First-principles data

We ran GGA-PBEsol on tetragonal zirconium beryllium boride (ZrBeB) (No. 109) and found that its isochoric thermal pressure coefficient γV at 300 K calculated with PBEsol is 3.44 MPa/K. We ran GGA-PBEsol on Sm2SbN (P4/nmm) and found that its isochoric thermal pressure coefficient γV at 300 K calculated with PBEsol is 2.08 MPa/K. We ran GGA-PBEsol on tetragonal PrB₂C₂ (No. 140) and found that its isochoric thermal pressure coefficient γV at 300 K calculated with PBEsol is 2.59 MPa/K and its abs(mean αL) (PBEsol, 300 K) is 5.6 ppm/°C. We ran GGA-PBEsol on rhombohedral lithium praseodymium bromide (Li₂PrBr₃) (No. 160) and found that its isochoric thermal pressure coefficient γV at 300 K calculated with PBEsol is 3.44 MPa/K and its (∂T/∂P)_S at 300 K from PBEsol is 15.7 K/GPa. When zinc-blende GeSi (F-43m) is calculated with GGA-PBEsol, the isochoric thermal pressure coefficient γV at 300 K calculated with PBEsol is 1.02 MPa/K. We ran GGA-PBEsol on monoclinic TcSiP (No. 12) and found that its isochoric thermal pressure coefficient γV at 300 K calculated with PBEsol is 3.48 MPa/K. When rhombohedral silver hafnium nitride (AgHf₄N₃) (No. 166) is calculated with GGA-PBEsol, the isochoric thermal pressure coefficient γV at 300 K calculated with PBEsol is 4.29 MPa/K. We ran GGA-PBEsol on ScCuAl (P-62m) and found that its isochoric thermal pressure coefficient γV at 300 K calculated with PBEsol is 3.46 MPa/K. When NaBaIrH6 (F-43m) is calculated with GGA-PBEsol, the isochoric thermal pressure coefficient γV at 300 K calculated with PBEsol is 2.60 MPa/K. We ran GGA-PBEsol on tetragonal strontium silver silicide (SrAg₂Si₂) (No. 139) and found that its isochoric thermal pressure coefficient γV at 300 K calculated with PBEsol is 3.74 MPa/K. We ran GGA-PBEsol on LiSmHoAl (F-43m) and found that its isochoric thermal pressure coefficient γV at 300 K calculated with PBEsol is 1.66 MPa/K and its PBEsol magnitude of the thermal pressure coefficient αK_T at T = 300 K is 1.66 MPa/K. When orthorhombic CuSi₂P₃ (No. 44) is calculated with GGA-PBEsol, the isochoric thermal pressure coefficient γV at 300 K calculated with PBEsol is 1.34 MPa/K. When cubic intermetallic BaBi₃ (No. 221) is calculated with GGA-PBEsol, the isochoric thermal pressure coefficient γV at 300 K calculated with PBEsol is 4.11 MPa/K and the PBEsol magnitude of the thermal pressure coefficient αK_T at T = 300 K is 4.11 MPa/K. We ran GGA-PBEsol on Li2TmTl5 (P4/mmm) and found that its isochoric thermal pressure coefficient γV at 300 K calculated with PBEsol is 3.52 MPa/K and its (∂T/∂P)_S at 300 K from PBEsol is 14.4 K/GPa. When NaCl-type holmium phosphide is calculated with GGA-PBEsol, the isochoric thermal pressure coefficient γV at 300 K calculated with PBEsol is 2.50 MPa/K. When omega-zirconium is calculated with GGA-PBEsol, the isochoric thermal pressure coefficient γV at 300 K calculated with PBEsol is 2.18 MPa/K and the abs(mean αL) (PBEsol, 300 K) is 7.2 ppm/°C. When orthorhombic sodium barium osmium phosphide (NaBaOs₄P₄) (No. 65) is calculated with GGA-PBEsol, the isochoric thermal pressure coefficient γV at 300 K calculated with PBEsol is 2.60 MPa/K and the PBEsol magnitude of the thermal pressure coefficient αK_T at T = 300 K is 2.60 MPa/K. When PaTaMo2 (Fm-3m) is calculated with GGA-PBEsol, the isochoric thermal pressure coefficient γV at 300 K calculated with PBEsol is 4.58 MPa/K. We ran GGA-PBEsol on hexagonal intermetallic LiCuAl (No. 189) and found that its isochoric thermal pressure coefficient γV at 300 K calculated with PBEsol is 4.01 MPa/K. When tetragonal tantalum phosphide (TaP) (No. 109) is calculated with GGA-PBEsol, the isochoric thermal pressure coefficient γV at 300 K calculated with PBEsol is 3.31 MPa/K and the abs(mean αL) (PBEsol, 300 K) is 5.1 ppm/°C. We ran GGA-PBEsol on cubic calcium lead telluride (CaPb₃Te₄) (No. 221) and found that its isochoric thermal pressure coefficient γV at 300 K calculated with PBEsol is 2.17 MPa/K. When orthorhombic intermetallic AgZn (No. 62) is calculated with GGA-PBEsol, the isochoric thermal pressure coefficient γV at 300 K calculated with PBEsol is 6.77 MPa/K. When monoclinic sodium titanium nitride (NaTi₃N₄) (No. 12) is calculated with GGA-PBEsol, the isochoric thermal pressure coefficient γV at 300 K calculated with PBEsol is 7.48 MPa/K. We ran GGA-PBEsol on orthorhombic potassium thorium selenide (KTh₂Se₆) (No. 71) and found that its isochoric thermal pressure coefficient γV at 300 K calculated with PBEsol is 1.75 MPa/K and its (∂T/∂P)_S at 300 K from PBEsol is 10.5 K/GPa.